- InGaZnO4 in the amorphous phase, Ga atom (neighbours O at 1.82, 1.86 and 1.90 Å; H at 1.60 Å; nearest metal In at 3.17 Å; 1.6 Å from the defect) at an O vacancy holding one H (charge 0; as H on metal; the missing O was bonded to 1 In, 1 Ga and 1 Zn; nearest metals Ga at 1.8 Å, In at 2.0 Å, Zn at 2.5 Å, Zn at 2.8 Å and Ga at 3.6 Å): LAK on r2SCAN geometries (remark: a learned potential made the glass; it may ionize in a larger cell; this form is never the stable one in HSE06) site-projected s spin magnetisation (PAW sphere) -0.006 electrons, α minus β p-electron population in the atom's PAW sphere 0.000 electrons, on-site d spin population (PAW sphere) 0.011 electrons